DFT results

## InGaZnO4 (amorphous, low density, 4.75 g/cm³), O atom (bonded to 1 In and 2 Ga; 2.63 Å from the defect) at an O vacancy (charge 0; the missing O was bonded to 1 In, 2 Ga and 1 Zn; nearest metals Ga at 1.6 Å, In at 2.1 Å, Ga at 2.2 Å, Zn at 2.5 Å and Ga at 2.9 Å)
DFT-r2SCAN results
remark: not checked against measurements; a learned potential made the glass; with the core hole its sign may differ
initial-state O 1s binding-energy shift (relative to its element's mean in the defect-free film): 0.23 eV
initial-state O 1s binding-energy shift (relative to the same atom without the defect): 0.35 eV